tetragonal BeCu₂SiSe₄ (I4̄2m, #121) by r2SCAN => energy offset between the first and second valence bands 0.00 eV
tetragonal TlLiF₄ (I4₁/a, #88) by r2SCAN => energy offset between the first and second valence bands 0.00 eV